Computed values

[DFT (PBE)] WSeTe (P-3m1) (remark: doubtful: it includes the strain energy of another functional's geometry): formation energy = -0.23 eV per atom
[DFT (PBE)] Rb4IrAuC4 (P-3m1): formation energy = 0.11 eV per atom
[revTPSS] Cd3ZnS4 (Pmm2) (remark: doubtful: it includes the strain energy of another functional's geometry): formation energy = -0.60 eV per atom
[MACE-MPA-0 (machine-learned potential)] MgMn2Ir (Ama2) (remark: not the ground state): formation energy = -0.03 eV per atom
[PET-OMat-S (machine-learned potential)] GaBP2 (P3m1): formation energy = -0.14 eV per atom
[DFT (PBEsol)] Al5PAs4 (Cm): formation energy = -0.46 eV per atom
[DFT (PBEsol)] Mo3TlTe3 (P63/m): formation energy = -0.25 eV per atom
[PET-OMat-S+D3(BJ) (machine-learned potential)] HfZr2Se6 (R-3): formation energy = -1.34 eV per atom
[DFT (PBE)] MgZnSiO4 (Imma): formation energy = -2.34 eV per atom
[DFT (PBE)] Ti4Fe3Co (Im-3m): formation energy = -0.42 eV per atom
[PET-MAD-S 1.6 (machine-learned potential)] Ga2Al2NAs3 (Pm): formation energy = -0.38 eV per atom
[PET-OMAD-S (machine-learned potential)] BiSbSeTe2 (R3m) (remark: doubtful: it includes the strain energy of another functional's geometry): formation energy = -0.24 eV per atom